DFT results

With r2SCAN meta-GGA, we obtain for Ag2 Ba1 Cu1 Te3 (Pm, no. 6) a net magnetic moment μ of 0.00 μB per atom.